First-principles data

crystal; method; remark; result
crystalline Ti3ScN4 on amorphous HfO2; r²SCAN with HSE06 band edges; "a learned potential made the glass; doubtful"; p-type Schottky barrier height 4.399 eV
Pd(001) deposited on Mo2C(110) (ζ-Fe2N type); r²SCAN+rVV10; -; "work of interfacial separation per unit area 4.20 J/m^2; adhesion energy W_ad (capped at twice the metal's surface energy) 4.20 J/m^2; wetting angle 0 degrees; equilibrium interface separation d_eq 1.46 Å"
Fd-3m TiW(100) [bcc (100)] on Pnnm NiSb2(101); r²SCAN+rVV10; -; "interface separation energy 2.93 J/m^2; shortest interatomic distance across the interface 2.67 Å; work function difference (TiW minus NiSb2) -0.92 eV"
LaScO3/AgTaxSb1−xO3 (x = 0.25) interface, strained to KTaO3 (001); a dielectric-dependent hybrid + spin-orbit coupling; this method failed a lab check: barrier for electrons; CBO (AgTa0.25Sb0.75O3 − LaScO3) -3.803 eV
Fm-3m LaN(100) on P4/nmm LaOF(001); r²SCAN+rVV10 with HSE06 band edges; -; "VBO (LaN − LaOF) 4.13 eV; CBO (LaN − LaOF) -1.62 eV"
Nb5Si3/Si(001) interface, with segregated Ba; r2SCAN; -; interface energy E_int 1.28 J/m^2
HgxZn1−xS (x = 0.5)/AlxGa1−xAs (x = 0.25) interface, strained to Ge (110); HSE06 + spin-orbit coupling; this method failed a lab check: barrier for electrons; CBO (Al0.25Ga0.75As − Hg0.5Zn0.5S) 0.957 eV
TiN(001) deposited on NiSi2(111) (fluorite type); r²SCAN+rVV10; -; "work of interfacial separation per unit area 1.54 J/m^2; adhesion energy W_ad (capped at twice the metal's surface energy) 1.54 J/m^2; wetting angle 98 degrees; equilibrium interface separation d_eq 2.13 Å"